DFT results

Formula & Space group & System & Theory & Result \\
\hline
tetragonal In1 La2 Zn2 & P4/mbm & (100) surface, 7.2 Å thin film & r²SCAN+SOC & WF 2.7 eV \\
tetragonal Ba1 P1 Ru1 & P4/nmm & (100) surface, 6.0 Å thin film & vdW-DF2 & DOS near EF (about ±0.2 eV) 0.919 states/eV per atom \\